Calculated properties

r2SCAN meta-GGA predicts that a Be_Sn center in α-Sn (Fd-3m) (site fraction 1/32) has a lattice constant a of 6.499 Å, a mean distance from the doped site to its 4 nearest neighbours of 2.462 Å and a change in volume per atom of -3.098 %. DFT (PBEsol) gives Fe3Al2 (Fdd2) a lattice constant a of 8.559 Å, a lattice constant b of 12.26 Å, a lattice constant c of 4.605 Å, a density of 6.089 g/cm³, a mean distance to the nearest neighbour of 2.438 Å and a shortest distance between two atoms of 2.423 Å. DFT (PBEsol) predicts that monoclinic Zn2SiF8 (C2/m) has a lattice constant a of 8.741 Å, a lattice constant b of 6.494 Å and a lattice constant c of 4.235 Å. r2SCAN meta-GGA predicts that monoclinic AlIn2BSb4 (Cm) has a lattice constant a of 14.51 Å, a lattice constant b of 4.320 Å, a lattice constant c of 7.541 Å, a density of 5.375 g/cm³, a mean distance to the nearest neighbour of 2.530 Å and a β of the conventional cell of 99.53 °. r2SCAN meta-GGA gives a Ti_Rh center in B2 AlRh (Pm-3m) (site fraction 1/16) a lattice constant a of 2.991 Å, a mean distance from the doped site to its 8 nearest neighbours of 2.642 Å and a change in volume per atom of 1.336 %. r2SCAN meta-GGA predicts that a S_Br center in tetragonal BiSr4Te2Br (I4/mmm) (site fraction 1/4) has a lattice constant a of 6.663 Å, a lattice constant c of 13.35 Å, a mean distance from the doped site to its 6 nearest neighbours of 3.142 Å and a change in volume per atom of -1.364 %. r2SCAN meta-GGA gives As substituting for N (site 2 of 4) in ScIn3N4 (R3m) (1 in 16) a lattice constant a of 3.564 Å, a lattice constant c of 34.87 Å, a mean distance from the doped site to its 4 nearest neighbours of 2.468 Å and a change in volume per atom of 4.062 %. r2SCAN meta-GGA predicts that a Cu_Mg center in tetragonal ordered Mg0.25Cd0.5Hg0.25S (I-42m) (site fraction 1/4) has a lattice constant a of 5.772 Å, a lattice constant c of 11.72 Å, a mean distance from the doped site to its 4 nearest neighbours of 2.299 Å and a change in volume per atom of -1.640 %. DFT (PBEsol) gives a Cu_Ni center (site 2 of 3) in monoclinic Ni9Hf2Mg (C2/m) (site fraction 1/27) a lattice constant a of 8.247 Å, a lattice constant b of 4.762 Å, a lattice constant c of 8.252 Å, a mean distance from the doped site to its 6 nearest neighbours of 2.425 Å and a change in volume per atom of 0.271 %. r2SCAN meta-GGA predicts that orthorhombic ZnCd5S4Se2 (Pmm2) has a lattice constant a of 4.138 Å, a lattice constant b of 12.52 Å and a lattice constant c of 5.892 Å. r2SCAN meta-GGA gives a Be_Zn center in gahnite (Al2ZnO4) (site fraction 1/8) a lattice constant a of 8.035 Å, a mean distance from the doped site to its 4 nearest neighbours of 1.767 Å and a change in volume per atom of -1.693 %. r2SCAN meta-GGA gives RhNi3 (P63/mmc) a lattice constant a of 5.082 Å, a lattice constant c of 4.118 Å, a density of 10.06 g/cm³, a mean distance to the nearest neighbour of 2.502 Å and a shortest distance between two atoms of 2.489 Å. r2SCAN meta-GGA predicts that a Sb_As center in tetragonal ordered RbSr0.5Ca0.5As (P-4m2) (site fraction 1/8) has a lattice constant a of 5.333 Å, a lattice constant c of 8.053 Å, a mean distance from the doped site to its 4 nearest neighbours of 3.235 Å and a change in volume per atom of 2.189 %. r2SCAN meta-GGA gives an O_N center (next to 6 Hf) in trigonal ordered Hf0.5Zr0.25Ti0.25N (P3m1) (site fraction 1/16) a lattice constant a of 3.106 Å, a lattice constant c of 10.76 Å, a mean distance from the doped site to its 6 nearest neighbours of 2.298 Å and a change in volume per atom of 0.073 %. HSE06 hybrid DFT predicts that a Sb_S center in orthorhombic Zn3Rb2S4 (Ibam) (site fraction 1/16) has a lattice constant a of 5.840 Å, a lattice constant b of 11.25 Å, a lattice constant c of 13.79 Å, a mean distance from the doped site to its 3 nearest neighbours of 2.676 Å and a change in volume per atom of 2.431 %. r2SCAN meta-GGA predicts that a Hg_In center in tetragonal InIr4Ti3 (P4/mmm) (site fraction 1/4) has a lattice constant a of 4.146 Å, a lattice constant c of 7.130 Å, a mean distance from the doped site to its 12 nearest neighbours of 2.835 Å and a change in volume per atom of 0.025 %. r2SCAN meta-GGA gives Ga substituting for Be (next to 4 Te) in Be2Hg2STe3 (Pmm2) (1 in 8) a lattice constant a of 4.095 Å, a lattice constant b of 4.242 Å, a lattice constant c of 12.36 Å, a mean distance from the doped site to its 4 nearest neighbours of 2.677 Å and a change in volume per atom of 2.426 %. r2SCAN meta-GGA predicts that orthorhombic ordered Mg0.5Cd0.5S0.5Te0.5 (Pmm2) has a lattice constant a of 4.351 Å, a lattice constant b of 4.373 Å and a lattice constant c of 6.063 Å. r2SCAN meta-GGA predicts that HfGe3Si2N8 (C2/m) has a lattice constant a of 10.03 Å, a lattice constant b of 5.809 Å and a lattice constant c of 5.846 Å. HSE06 hybrid DFT predicts that a Sc_Y center in tetragonal YLiF4 (site fraction 1/4) has a lattice constant a of 5.129 Å, a lattice constant c of 10.58 Å, a mean distance from the doped site to its 8 nearest neighbours of 2.157 Å and a change in volume per atom of -3.281 %. DFT (PBEsol) predicts that an In_Hg center (site 2 of 2) in tetragonal ordered Cd0.2Hg0.8Te (I-4m2) (dopant: In, 25%) has a lattice constant a of 4.689 Å, a mean distance from the doped site to its 4 nearest neighbours of 2.874 Å and a change in volume per atom of 3.223 %. r2SCAN+rVV10 predicts that Pb substituting for Pd (site 3 of 3) in HfPd3Te7Se (P3m1) (1 in 9) has a lattice constant a of 4.001 Å, a lattice constant c of 23.06 Å, a mean distance from the doped site to its 6 nearest neighbours of 3.059 Å and a change in volume per atom of 3.295 %. HSE06 hybrid DFT gives tetragonal InMg2NaSe4 (I-42m) a lattice constant a of 6.241 Å, a lattice constant c of 11.67 Å, a density of 3.671 g/cm³, a mean distance to the nearest neighbour of 2.619 Å and a shortest distance between two atoms of 2.590 Å. r2SCAN meta-GGA predicts that a Co_Pd center in cubic PdSrP (P2_13) (site fraction 1/8) has a lattice constant a of 6.390 Å, a mean distance from the doped site to its 3 nearest neighbours of 2.130 Å and a change in volume per atom of -1.640 %. r2SCAN meta-GGA gives a Mg_Co center in rhombohedral AlCoLa2O6 (R-3) (site fraction 1/4) a lattice constant a of 5.469 Å, a lattice constant c of 13.18 Å, a mean distance from the doped site to its 6 nearest neighbours of 2.036 Å and a change in volume per atom of 4.334 %. r2SCAN meta-GGA gives an Ag_Pt center (next to 6 Al, 2 Ni and 4 Pt) in monoclinic Al2NiPt3 (C2/m) (site fraction 1/18) a lattice constant a of 3.905 Å, a lattice constant b of 11.83 Å, a lattice constant c of 3.587 Å, a mean distance from the doped site to its 12 nearest neighbours of 2.739 Å and a change in volume per atom of 0.531 %. r2SCAN meta-GGA gives monoclinic CuAg2Au5 (C2/m) a lattice constant a of 5.721 Å, a lattice constant b of 5.721 Å and a lattice constant c of 8.668 Å. r2SCAN meta-GGA predicts that a Ta_Zr center in tetragonal ordered ZrSn0.5Si0.5Te (P-4m2) (site fraction 1/8) has a lattice constant a of 3.916 Å, a lattice constant c of 8.840 Å, a mean distance from the doped site to its 9 nearest neighbours of 2.967 Å and a change in volume per atom of -1.042 %. r2SCAN meta-GGA predicts that tetragonal ordered TaW0.8Mo0.2 (P4/mmm) has a lattice constant a of 3.224 Å and a lattice constant c of 16.12 Å. r2SCAN meta-GGA gives cubic ZnRa2TeO6 (Fm-3m) a lattice constant a of 8.281 Å. r2SCAN+rVV10 predicts that rhombohedral Mn3RhTe8 (R-3m) has a lattice constant a of 7.679 Å, a lattice constant c of 18.76 Å, a density of 6.700 g/cm³, a mean distance to the nearest neighbour of 2.672 Å and a mean spacing of the layers of 6.253 Å. r2SCAN meta-GGA predicts that monoclinic Pd3Pt2Fe4 (C2/m) has a lattice constant a of 8.418 Å, a lattice constant b of 3.817 Å, a lattice constant c of 8.146 Å, a density of 12.34 g/cm³, a mean distance to the nearest neighbour of 2.648 Å and a β of the conventional cell of 106.3 °.